{"compound": "MgAgCuIn", "space_group": "F-43m", "method": "r2SCAN", "volume [Å³/atom]": 17.2}
{"compound": "MoW3Au8", "space_group": "Imm2, #44", "method": "EAM (force field)", "bulk modulus [GPa]": 166}
{"compound": "Ca3In4Ge2", "space_group": "P31m, #157", "system": "neutral In vacancy defect (VIn) (9-fold site), calculated in a cell of 27 atoms", "method": "r2SCAN", "density of states within about 0.4 eV of the Fermi level [states/eV per atom]": 0.321}
{"compound": "Ti3TaCo4Si4", "space_group": "Pmm2, #25", "method": "HSE06", "formation energy [eV/atom]": -0.25}
{"compound": "TaW2S4Se2", "space_group": "Cm", "system": "sheet, 2 layers", "method": "HSE06+D3(BJ)", "theoretical band gap [eV]": 0.00}
{"compound": "CoNi", "space_group": "Pnma", "system": "(010) surface, 7.9 Å film", "method": "AM05", "work function [eV]": 4.93}
{"compound": "hcp Sn", "system": "(10-11) surface, 10.2 Å thin film", "method": "PBEsol", "theoretical band gap [eV]": 0.00, "observed": "bulk Sn (α, Fd-3m): band gap 0.0 eV (300 K)"}
{"compound": "HfPtNiZn", "space_group": "I-4m2, #119", "system": "(1 0 0) surface, 5.9 Å thin film", "method": "HSE06", "density of states within about 0.2 eV of the Fermi level [states/eV per atom]": 0.533}
{"compound": "Hf2TaIr", "space_group": "P4/mmm, #123", "system": "neutral Ta-on-Ir antisite (TaIr), calculated in a cell of 32 atoms", "method": "r²SCAN+SOC", "density of states within about 0.4 eV of the Fermi level [states/eV per atom]": 0.878}
{"compound": "VMoSi", "system": "(10-10)-oriented slab, ~12 Å thick, indexed on the ordered crystal's axes, outermost V replaced by Nb", "method": "HSE06", "density of states within about 0.2 eV of the Fermi level [states/eV per atom]": 0.527}
{"compound": "K2Pb2O3", "space_group": "I213", "system": "Bi substituting for Pb, 1 in 8", "method": "SCAN", "remark": "doubtful: it includes the strain energy of another functional's geometry", "substitution energy [eV]": 1.35}
{"compound": "HfAgCuIn", "space_group": "F-43m", "system": "(110) surface, 13.8 Å film", "method": "LDA", "remark": "doubtful: it includes the strain energy of another functional's geometry", "surface energy [J/m2]": 1.65}
{"compound": "Al2BPAs2", "space_group": "P3m1, #156", "method": "r2SCAN", "theoretical smallest direct gap [eV]": 0.644}
{"compound": "NbSn5", "space_group": "Pmma, #51", "system": "neutral Sn vacancy defect (VSn) (8-fold site), supercell of 24 atoms, under tin-rich conditions", "method": "HSE06", "remark": "doubtful: it includes the strain energy of another functional's geometry", "formation energy [eV]": 1.23}
{"compound": "NbNiAl2", "space_group": "I-4m2, #119", "method": "MS1", "density of states within about 0.2 eV of the Fermi level [states/eV per atom]": 0.833, "mean Fermi velocity [10⁵ m/s]": 3.052}
{"compound": "Sr2Ru3O8", "space_group": "C2/m", "system": "(110) surface, 5.4 Å film", "method": "PBEsol+SOC", "density of states within about 0.2 eV of the Fermi level [states/eV per atom]": 0.634, "largest spin moment on one atom [μB]": 0.981, "largest orbital moment on one atom, in size [μB]": 0.038}
{"compound": "ScIrGa2", "space_group": "P21/m, #11", "system": "(0 0 1) surface, 14.4 Å thin film", "method": "BEEF-vdW", "work function [eV]": 3.65}
{"compound": "CoPt2Al4", "space_group": "R-3m", "system": "(0001) surface, 13.5 Å film", "method": "LDA", "remark": "doubtful: the average over energy may be far from the value at the Fermi level itself, and can even change the other way", "density of states within about 0.2 eV of the Fermi level [states/eV per atom]": 0.157}
{"compound": "keithconnite (Pd20Te7)", "method": "PBEsol", "lattice constant a [Å]": 11.81, "lattice constant c [Å]": 11.17, "observed": "a = 11.797, c = 11.172 Å (rhombohedral, Pd20Sb7 type)"}
{"compound": "WCo8", "space_group": "I4/mmm", "system": "Zn substituting for Co (next to 10 Co and 2 W), 1 in 24", "method": "r2SCAN", "substitution energy [eV]": 0.12}
{"compound": "BiInTeS2", "space_group": "Pm, #6", "method": "r²SCAN+D3(BJ)", "remark": "doubtful", "hole mass (harmonic mean over directions) [m_e]": 0.577}
{"compound": "CaWO4", "space_group": "I41/a", "system": "Bi substituting for Ca, 1 in 8", "method": "r2SCAN", "lattice constant a [Å]": 5.254, "lattice constant c [Å]": 11.36, "mean distance from the doped site to its 8 nearest neighbours [Å]": 2.451, "change in volume per atom [%]": 0.582}
{"compound": "Rh2AgZn3", "space_group": "P4/mmm", "system": "neutral Ag-on-Zn antisite (next to 4 Ag, 4 Rh and 6 Zn), 24-atom cell, from the pure elements", "method": "PBEsol", "formation energy [eV]": 1.15}
{"compound": "Co7NiSiGe3", "space_group": "Pm", "system": "Ga substituting for Ge (site 3 of 3), 1 in 6", "method": "PBEsol", "substitution energy [eV]": 0.20}
{"compound": "In5Ga3P4As4", "space_group": "P3m1, #156", "system": "Sn-on-In substitution (SnIn) (site 3 of 5), 1 out of 15", "method": "PBEsol+D3(BJ)", "remark": "doubtful: it includes the strain energy of another functional's geometry", "substitution energy [eV]": 0.66}
{"compound": "hcp Ag", "space_group": "P63/mmc, #194", "system": "substitutional Li atom (LiAg), 6.25% Li substitution", "method": "HSE06", "density of states within about 0.4 eV of the Fermi level [states/eV per atom]": 0.254}
{"compound": "Cd2Mn3O8", "space_group": "C2/m, #12", "method": "HISS", "remark": "not the ground state", "magnetic moment [μB/atom]": 0.69}
{"compound": "LaCoGeN", "space_group": "P4/nmm", "system": "neutral O interstitial, 32-atom cell", "method": "HSE06", "density of states within about 0.4 eV of the Fermi level [states/eV per atom]": 0.274}
{"compound": "TaMoN2", "space_group": "P-3m1, #164", "method": "MACE-MPA-0 (machine-learned potential)", "shear modulus (Hill average) [GPa]": 160.9, "Young's modulus (Hill average) [GPa]": 422.6, "elastic constant C11 [GPa]": 587.2, "elastic constant C12 [GPa]": 272.1, "elastic constant C13 [GPa]": 244.7, "elastic constant C33 [GPa]": 710.9}
{"compound": "body-centered tetragonal Ga", "system": "(1 1 0) surface, 6.0 Å thin film", "method": "PBEsol+D3", "remark": "doubtful: it includes the strain energy of another functional's geometry", "surface energy [J/m2]": 0.92, "observed": "Ga (Cmce): mean surface energy 0.767 J/m² (283 to 293 K)"}
{"compound": "CaAuBi", "space_group": "R-3m, #166", "system": "neutral Au-on-Bi antisite (AuBi), 24-atom host supercell, chemical potentials taken from the elemental phases", "method": "PBEsol", "formation energy [eV]": 0.63}
{"compound": "NbW4Mo5", "space_group": "P4/mmm, #123", "system": "(1 1 0) surface, 8.9 Å thin film", "method": "r²SCAN+SOC", "work function [eV]": 4.69}